DFT results

Crystal; Theory; Closest Ni separation at the energetically most favourable adsorption site [Å]; Height above the topmost atom of the clean surface at the most stable adsorption site [Å]; Bader charge at the most stable site [e]; Absolute Hirshfeld spin moment of the adatom at its most stable site [Bohr magnetons]
Rh adatom on bare NiAl(110); r2SCAN+rVV10; 2.37; 1.47; -1.14; 0.46